Calculated properties

[binary-encounter-Bethe (BEB) theory on G0W0 levels//ωB97X-D3(BJ)] gaseous Hf(NEtMe)2, name: bis(ethylmethylamido)hafnium (remark: not checked against measurements): total cross section for ionization by electron impact at 8 eV = 1.33 Å², total cross section for ionization by electron impact at 10 eV = 2.96 Å², total cross section for ionization by electron impact at 12 eV = 4.61 Å², total cross section for ionization by electron impact at 15 eV = 7.79 Å², total cross section for ionization by electron impact at 20 eV = 14.1 Å², total cross section for ionization by electron impact at 30 eV = 22.6 Å²